{"compound": "monoclinic Cs2Au2UTe4", "space_group": "No. 12", "method": "r2SCAN+rVV10", "modulus of the gold nuclear quadrupole coupling e²Qq/h [MHz]": 513, "maximum gold nuclear quadrupole resonance (NQR) frequency [MHz]": 260}
{"compound": "Mg7Ir2Au2", "space_group": "P-1", "method": "r²SCAN", "modulus of the gold nuclear quadrupole coupling e²Qq/h [MHz]": 301, "maximum gold nuclear quadrupole resonance (NQR) frequency [MHz]": 154}
{"compound": "tetragonal HfRuIr2", "space_group": "No. 123", "method": "r²SCAN", "modulus of the ruthenium nuclear quadrupole coupling e²Qq/h [MHz]": 17.5, "maximum ruthenium nuclear quadrupole resonance (NQR) frequency [MHz]": 5.26, "principal component of the electric field gradient at the iridium site [×10²¹ V/m²]": 6.55, "EFG asymmetry parameter η at the Ir site": 0.84, "modulus of the iridium nuclear quadrupole coupling e²Qq/h [MHz]": 129, "maximum iridium nuclear quadrupole resonance (NQR) frequency [MHz]": 71.8}
{"compound": "monoclinic KAuP2", "space_group": "No. 15", "method": "r²SCAN", "modulus of the gold nuclear quadrupole coupling e²Qq/h [MHz]": 964, "maximum gold nuclear quadrupole resonance (NQR) frequency [MHz]": 482}
{"compound": "SrIr2As2", "space_group": "I4/mmm", "method": "r²SCAN", "modulus of the iridium nuclear quadrupole coupling e²Qq/h [MHz]": 101, "maximum iridium nuclear quadrupole resonance (NQR) frequency [MHz]": 50.5}
{"compound": "tetragonal ScCo4Al8", "space_group": "No. 139", "method": "r²SCAN", "modulus of the cobalt nuclear quadrupole coupling e²Qq/h [MHz]": 53.6, "maximum cobalt nuclear quadrupole resonance (NQR) frequency [MHz]": 10.8}
{"compound": "orthorhombic MnNi4Ir", "space_group": "No. 65", "method": "r²SCAN", "modulus of the iridium nuclear quadrupole coupling e²Qq/h [MHz]": 146, "maximum iridium nuclear quadrupole resonance (NQR) frequency [MHz]": 75.6}
{"compound": "tetragonal Ti2CoNiPt2Al2", "space_group": "No. 115", "method": "r²SCAN", "modulus of the cobalt nuclear quadrupole coupling e²Qq/h [MHz]": 4.60, "maximum cobalt nuclear quadrupole resonance (NQR) frequency [MHz]": 0.982}
{"compound": "rhombohedral LiOsO3", "space_group": "No. 167", "method": "r²SCAN", "modulus of the osmium nuclear quadrupole coupling e²Qq/h [MHz]": 62.1, "maximum osmium nuclear quadrupole resonance (NQR) frequency [MHz]": 31.1}
{"compound": "tetragonal SrIrGeSi2", "space_group": "No. 107", "method": "r²SCAN", "modulus of the iridium nuclear quadrupole coupling e²Qq/h [MHz]": 34.8, "maximum iridium nuclear quadrupole resonance (NQR) frequency [MHz]": 17.4}
{"compound": "Y3RhAu2In3", "space_group": "P-62m", "method": "r²SCAN", "modulus of the gold nuclear quadrupole coupling e²Qq/h [MHz]": 362, "maximum gold nuclear quadrupole resonance (NQR) frequency [MHz]": 181}
{"compound": "orthorhombic CaIrInSn", "space_group": "No. 36", "method": "r²SCAN", "modulus of the iridium nuclear quadrupole coupling e²Qq/h [MHz]": 144, "maximum iridium nuclear quadrupole resonance (NQR) frequency [MHz]": 79.0}